{"formula": "tetragonal WSi₂", "sg": "I4/mmm, No. 139", "case": "fluorine interstitial migration, slowest direction, parallel to [001]", "xc": "r2SCAN + harmonic transition-state theory", "remark": "not checked against measurements; most of the impurity would be trapped at vacancies, so a measured diffusivity would be lower", "log10 of the diffusion coefficient in m²/s at 100 °C": -14.9, "log10 of the diffusion coefficient in m²/s at 400 °C": -11.0, "log10 of the diffusion coefficient in m²/s at 800 °C": -9.4, "activation energy for diffusion from the Arrhenius slope at 400 °C [eV]": 0.62, "log₁₀[D₀/(m² s⁻¹)] at 400 °C": -6.4}